At the DFT-PBEsol level, triclinic BrINbO (space group P1) (remark: doubtful: it includes the strain energy of another functional's geometry) shows an energy of mixing from NbOBr2 and NbOI2 in the C2 structure of 2.424 meV/atom.